When TiAl2BaO6 [R-3] is calculated with DFT (r2SCAN), the volume is 13 Å³ per atom.
When a sheet of PuCl3 is calculated with PBEsol+U, the net magnetic moment μ is 1.2 μ_B/atom.
When RhCo3 [P-6m2] (+0.5% uniaxial strain along [0001]) is calculated with DFT (PBEsol), the mean ε_trans is -0.109 %.
We ran v2-sregTM on AuCu3-type Pd3Sc and found that its density of states within about 0.4 eV of the Fermi energy is 0.672 states/eV per atom.
When Au8Pt [I4/mmm] is calculated with DFT (r2SCAN), the density of states within about 0.2 eV of the Fermi energy is 0.278 states/eV per atom, the shear modulus (VRH average) is 23.35 GPa, the modulus of elasticity (Hill average) is 66.92 GPa, the single-crystal elastic constant C11 is 195.6 GPa, the single-crystal elastic constant C12 is 143.6 GPa and the single-crystal elastic constant C13 is 157.6 GPa.
When CSe2 [P4_2/mnm] (at 1.5 GPa) is calculated with rVV10, the single-crystal elastic constant C11 is 16.97 GPa, the single-crystal elastic constant C12 is 17.03 GPa, the single-crystal elastic constant C13 is 15.08 GPa, the single-crystal elastic constant C33 is 23.01 GPa and the single-crystal elastic constant C44 is 6.09 GPa.
When Cu2CdSiS2Se2 [Fmm2] is calculated with DFT (PBEsol) (remark: without LO-TO splitting), the highest phonon wavenumber at q = 0 (without LO–TO splitting) is 458 cm⁻¹.
When Pb5Sn6Si5 [P3m1] is calculated with TPSS (remark: doubtful: it includes the strain energy of another functional's geometry), the formation enthalpy is 0.4 eV atom⁻¹.
When CoMnGe [P6_3/mmc] is calculated with PBEsol+DMFT, the maximum long-time d-shell magnetic moment in the paramagnetic phase is 2.748 μ_B and the max. instantaneous d moment is 3.091 μ_B.
When TaNO [C2/m] (-0.8% biaxial strain in the (100) plane) is calculated with DFT (r2SCAN) (remark: doubtful), the electron effective mass m* is 0.85 m_e.
When Ga2NiRu2 [I4mm] (on the lattice of Ru2NiAl2) is calculated with v2-sregTM, the density of states within about 0.2 eV of the Fermi energy is 1.193 states/eV per atom.
We ran DFT (r2SCAN) on AlFe2V [P4/mmm] and found that its formation enthalpy is -0.2 eV atom⁻¹.
When Bi4MgO8 [P-1] is calculated with TM (remark: doubtful: it includes the strain energy of another functional's geometry), the formation enthalpy is -1.4 eV atom⁻¹.
When Ti3TaP4 [C2] (at 16 GPa) is calculated with DFT (r2SCAN), the first-shell P bond distance (max.) is 2.485 Å and the ΔV/V0 is -8.188 %.
When Ga3NbSc4 [I4/mmm] is calculated with SG4, the density of states within about 0.2 eV of the Fermi energy is 1.066 states/eV per atom.
We ran DFT (PBEsol) on CdY2S4 [Fd-3m] (on the lattice of Sc2CdS4) and found that its hole effective mass mh* harmonically averaged over directions is 0.444 m_e.